First-principles data

crystal, symmetry, theory, superconducting transition temperature from anisotropic Eliashberg theory with the r2SCAN functional [K]
Nb2Te, P4/nmm, anisotropic Eliashberg theory in r2SCAN, 10.7
orthorhombic Au₄Sr₃Ge₄, "Immm, No. 71", anisotropic Eliashberg theory in r2SCAN, 1.9